| crystal | system | method | remark | result |
|---|---|---|---|---|
| the reaction Hf(NH3)(Cp)* → Hf(NH3)* + (Cp)* on Hf/N-terminated HfN(100) | - | optB88-vdW//rev-vdW-DF2 | this method puts whole depositions too far uphill | energy of reaction with all species adsorbed separately 0.70 eV |
| Al–CH3CH(CH2)CH3 bond scission in adsorbed Al(CH3CH(CH2)CH3)2(EtCp) giving Al(CH3CH(CH2)CH3)(EtCp)* + CH3CH(CH2)CH3* on NiAl(100) with Al termination | - | rev-vdW-DF2 | this method puts whole depositions too far uphill; a bond is so stretched that an adsorbate may be little more than its pieces; an adsorbate's ring lies on the surface, and has nearly left its metal | energy of reaction with all species adsorbed separately -0.60 eV |
| amorphous InGaZnO4 | reaction Zn-O + NH3 → Zn-NH2 + H-O of one molecule with one Zn-O bond, at one 2.01 Å bond picked as typical, with the attacked Zn bonded to 4 O, and the leaving O to 2 Zn and 2 In at angles of 107°, 118° and 127° to the bond | rev-vdW-DF2 on r²SCAN+rVV10 geometries | the same calculation in r2SCAN+rVV10 missed its lab check on reaction energies; a learned potential made the glass; other bonds change too; the search is unsure in glasses with a metal; the molecule falls apart with next to no barrier | reaction energy ΔE referenced to the isolated molecule and the bare glass, negative if favorable 1.68 eV |
| otherwise H-covered 3C-SiC(001)-2×1 | reaction CH3* + H* → CH2* + H2(g) (elimination from an adsorbed fragment; the group's H leaves with the other site's H) at the two atoms of one dimer (Si-CH3 and Si-H), 1.52 nm² surface cell | HSE06-D3(BJ)//r²SCAN+rVV10 | not checked against measurements; a structure isn't fully relaxed; its electronic state is in doubt | ΔE_rxn (separated products) 3.59 eV; desorption energy E_des (gaseous product) 0.05 eV |
| the reaction SiI2CH3* → CH3* + SiI2* on Si/Ti-terminated C54-TiSi2(131) (axes a < b < c) | - | optB88-vdW//rev-vdW-DF2 | not checked against measurements | energy of reaction with all species adsorbed separately 0.71 eV |
| the reaction MoO2I* → MoO2* + I* on Mo/Si-terminated tetragonal MoSi2(110) | - | RPBE//rev-vdW-DF2 | this method puts whole depositions too far uphill | energy of reaction with all species adsorbed separately 0.13 eV |
| *N₂H₄ → *NH₂NH + *H over Ir(100) | - | rev-vdW-DF2 | not checked against measurements | energy of reaction with all species adsorbed separately -0.38 eV |
| bare (10-10) surface of wurtzite ZnO | etch step (*Br)2(*O)2(*OH)Zn → the surface without it + ZnBr2(g) (ZnBr2 leaving; once the site has reacted with 2 HBr), 1.34 nm² surface cell | rev-vdW-DF2//r²SCAN+rVV10 | not checked against measurements | reaction energy including product desorption 2.58 eV; desorption energy of the product molecule 2.45 eV |
| reaction Al(EtCp)Cl2* → Al(EtCp)Cl* + Cl* on Al-terminated Ni2Al3(10-11) | - | optB88-vdW//rev-vdW-DF2 | this method puts whole depositions too far uphill | energy of reaction with all species adsorbed separately -0.08 eV |
| reaction Si(CH3)3* → Si(CH3)2* + CH3* on Al/Cu-terminated η2-CuAl(001) (axes b < c < a) | - | rev-vdW-DF2 | not checked against measurements | energy of reaction with all species adsorbed separately -0.08 eV |
| reaction TaH2Cp2* → TaHCp2* + H* on N-terminated ε-TaN(10-11) | - | optB88-vdW//rev-vdW-DF2 | this method puts whole depositions too far uphill; an adsorbate's ring lies on the surface, and has nearly left its metal | energy of reaction with all species adsorbed separately -0.63 eV |
| reaction (Cp)* → cyclo[CCHCHCHCH]* + H* on Co/Si-terminated CoSi(100) precovered with 15.4 Si per nm² | surface cell area 1.17 nm² | r²SCAN+rVV10//rev-vdW-DF2 | not checked against measurements; the surface itself rearranges; the layer rearranges into a higher form than its reference, and a lower one may exist; the slab's lower magnetic state isn't used | energy of reaction with all species adsorbed separately 0.24 eV |